Computed values

[r2SCAN+U+rVV10] MnAs2O4 (space group P21/c): mean atomic volume = 15.0 Å3/atom
[HSEsol] rhombohedral S1 Sn14 Te13 (space group R-3, rhombohedral): ρ = 6.53 g/cm³
[HSE06] tetragonal O6 Sn2 Zr1 (space group P4_2/mnm, tetragonal): calculated min. direct gap = 4.35 eV, calculated band-gap energy (incl. SOC) = 4.35 eV, ρ = 6.37 g/cm³, decomposition energy ΔE_d (compound minus competing phases) = 43 meV/atom
[HSE06] rhombohedral Al1 Bi2 O6 Rh1 (space group R3, rhombohedral): heat of formation = -1.50 eV per atom
[r²SCAN] orthorhombic Ac1 In1 O3 (space group Pnma, orthorhombic): ρ = 8.79 g/cm³, decomposition energy ΔE_d (compound minus competing phases) = -63 meV/atom, cohesive energy of the solid = 5.68 eV per atom
[r²SCAN] Lu2HfO4S (space group R-3m): bulk modulus K = 168 GPa
[r²SCAN] orthorhombic Ga1 Zr1(131) surface (space group Cmcm, orthorhombic): E_surf = 1.96 J/m2
[HSE06] tetragonal O6 Rb1 Th1 Ti1 Y1 (space group P4/nmm, tetragonal): calculated electronic band gap = 3.25 eV